Simulation summary

HSE06 (partly with r2SCAN force constants) + T-matrix and Boltzmann transport gives Hf replacing Si in beta-Si3N4 (direction-averaged, at a neutral defect density of 1e20 cm^-3) (remark: the same calculation in r2SCAN missed its lab check; this method makes the pure crystal's conductivity far too high; a defect's relative effect may be much too large) a reduction of the lattice thermal conductivity at 300 K of 73 %. RPBE on rescaled rev-vdW-DF2 geometries gives the CoAl(110) slab with one O atom substituted at the Co site 0.2 Å below its Al/Co-terminated surface (optimized geometry has O off its nominal site) (remark: the same calculation in rev-vdW-DF2 missed its lab check on pure metals; metastable, as the impurity lies lower away from the site) a substitution energy (O taken from gaseous H2O minus H2, Co returned to ferromagnetic solid Co) of 0.20 eV and a segregation energy (from the like site 4.1 Å deep, negative if this site is favored) of -1.96 eV. r2SCAN on r2SCAN+rVV10 geometries predicts that intact adsorbed OH on clean TiN(100) (surface coverage 0.86 nm⁻²) has a work function with the adsorbate of 2.96 eV. scalar-relativistic r2SCAN predicts that the Ni–Cs pair (neutral atoms, isolated) (most stable electronic state found, plus sign indicates excess positive charge on the Cs side) has a dipole moment (1.3 Å apart) of 4.04 D, a dipole moment (1.4 Å apart) of 4.38 D, a dipole moment (1.5 Å apart) of 4.66 D, a dipole moment (1.6 Å apart) of 4.91 D, a dipole moment (1.8 Å apart) of 5.34 D and a dipole moment (2 Å apart) of 5.70 D. PBEsol on r2SCAN geometries predicts that vacancy-mediated migration of Mn in RuAl (#221) (Al-substitutional, in a pair with V_Al, rich limits at Δμi = 0 or zero vacancy formation energy, whichever is reached first, without other compounds) (remark: the same calculation in r2SCAN missed its lab check; the vacancy wasn't relaxed in its final electronic state; diffusion in real samples may be far faster) has an activation energy of diffusion with equilibrium vacancies (Ru-rich) of 6.75 eV and an activation energy of diffusion with equilibrium vacancies (Al-rich) of 8.00 eV. PBE0-D3(BJ) predicts that gaseous Mo(OMe)4 (remark: a ground state's spin is unsure) has a dipole moment of 0.01 D, a HOMO energy of -4.92 eV, a theoretical HOMO-LUMO gap of 3.75 eV, a zero-point energy of 439.2 kJ/mol, a standard entropy at 298 K of 499 J/(mol K) and a harmonic wavenumber of the strongest infrared band of 1139 cm-1. ωB97M(2)//PBE0-D3(BJ) gives the gas-phase reaction GaH2(OMe) → GaH(OMe) + H (remark: not checked against measurements) a bond dissociation enthalpy at 298 K of 334.3 kJ/mol. PBE0-D3(BJ)//ωB97X-D3(BJ) predicts that the pre-reaction complex of the gas-phase reaction WF6 + Si(NH2)4 → W(NH2)F5 + SiF(NH2)3 (singlet; second reactant: a molecular model of an amino group; surface modeled: silicon nitride) (remark: not checked against measurements) has an enthalpy at 298 K relative to the separated reactants of -47.1 kJ/mol.